First-principles data

YZn3Si [I4mm] / r²SCAN / PDOS(E_F) of yttrium 4d orbitals per eV per atom of Y 0.47 / PDOS(E_F) of zinc 3d orbitals per eV per atom of Zn 0.005 / PDOS(E_F) of silicon 3p orbitals per eV per atom of Si 0.068
CuDy2BaO5 [Pnma] / r²SCAN / VB1–VB2 splitting in the spin channel of the VBM 0.00 eV
Ag3SbCl8 [C222] / r2SCAN+rVV10 / chlorine 3p band centre (filled states only, valence band top at zero) -3.23 eV
Th2AcCs3Te6 [C2/m] / r2SCAN+rVV10 / ħω_p 2.02 eV / rms band velocity at the Fermi level 3.37 ×10⁵ m/s / ρ_0λ product 41.7 ×10⁻¹⁶ Ω m² / min. plasma freq. 1.04 eV / highest plasma frequency ω_p in any direction 2.39 eV / product of resistivity and electron mean free path along the most favourable axis 29.7 ×10⁻¹⁶ Ω m²